Calculated properties

We ran PBE on Li4AgCuBi2 (R3m) (remark: doubtful) and found that its N(E) within ~0.4 eV of E_F is 0.107 states/eV per atom.

We ran revPBE on delta′-dititanium nitride and found that its N(E) within ~0.4 eV of E_F is 0.464 states/eV per atom.

We ran PBE on Ge3C (P2/m) and found that its N(E) within ~0.4 eV of E_F is 0.188 states/eV per atom.

We ran PBEsol on ZrWC2 (P-6m2) and found that its N(E) within ~0.4 eV of E_F is 0.580 states/eV per atom.

We ran rev-vdW-DF2 on Ru substituting for Co in B2 CoAl (Pm-3m) (12.5% Ru) (remark: doubtful: the average over energy may be far from the value at the Fermi level itself, and can even change the other way) and found that its N(E) within ~0.4 eV of E_F is 0.406 states/eV per atom.

We ran LDA on PtNi3Si4 (R3) and found that its N(E) within ~0.4 eV of E_F is 0.380 states/eV per atom.

We ran r2SCAN+rVV10 on iron replacing platinum (Fe_Pt) (site 3 of 3) in Pt4SSe7 (Pm) (1 in every 8 substituted) and found that its N(E) within ~0.4 eV of E_F is 0.315 states/eV per atom.

We ran WC on nickel replacing cobalt (Ni_Co) in fluorite-type cobalt disilicide (1 in every 8 substituted) and found that its N(E) within ~0.4 eV of E_F is 0.333 states/eV per atom.

We ran LDA on GaAl (R-3m) (remark: doubtful) and found that its N(E) within ~0.4 eV of E_F is 0.366 states/eV per atom.

When a neutral lanthanum vacancy defect (Vac_La) in LaAu (Cmcm) (biaxial ε_∥ = -0.5% on (001), 24 atoms/cell) is calculated with r2SCAN, the N(E) within ~0.4 eV of E_F is 0.787 states/eV per atom.

We ran r2SCAN on niobium monoxide (NbO) (Pm-3m) and found that its N(E) within ~0.4 eV of E_F is 0.359 states/eV per atom.

When a neutral silver vacancy defect (Vac_Ag) in Au3Ag (R-3m) (32 atoms/cell) is calculated with PBE (remark: doubtful), the N(E) within ~0.4 eV of E_F is 0.336 states/eV per atom.